Calculated properties

Task: estimate the r2SCAN+rVV10 result for a CdNaAs(001) slab (Pnma, orthorhombic) (8.0 Å film) (remark: doubtful: it includes the strain energy of another functional's geometry).
Answer: surface energy 0.61 J/m2